Computed values

r2SCAN+rVV10 predicts that a single Mo adatom on the Cu(111) surface alloy with 25 at.% Zn in the outermost layer (remark: this method missed its lab check on metal adatoms; the added element's arrangement is assumed) has an energy of adsorption from the free atom (negative for stable adsorption) of -2.523 eV. RPBE gives a single Mo adatom on two layers of pseudomorphic Rh on Ru(0001) (remark: the same calculation in r2SCAN+rVV10 missed its lab check on metal adatoms; the added element's arrangement is assumed) an energy of adsorption from the free atom (negative for stable adsorption) of -4.773 eV.